Simulation summary

| compound | space group | case | functional | remark | result |
|---|---|---|---|---|---|
| LiVBr4 | No. 109 | - | r²SCAN | doubtful: it includes the strain energy of another functional's geometry | formation energy from the elements -1.4 eV per atom |
| In6PAs5 | No. 156 | - | LDA | doubtful: it includes the strain energy of another functional's geometry | formation energy from the elements -0.2 eV per atom |
| GaAl2P3 | C222 | -3% biaxial strain in the (010) plane | GGA-PBEsol | - | unit-cell edge length a 5.297 Å; length of lattice vector b 16.86 Å; c 5.295 Å; density 3.043 g/cm³; average nearest-neighbor distance ⟨dNN⟩ 2.340 Å; minimum distance from Al to its nearest neighbors 2.340 Å |
| ordered In0.5Ga0.5S | - | two-dimensional structure, in-plane εxx = εyy = +0.5% | HSE | doubtful | E_vac − E_CBM 4.1 eV |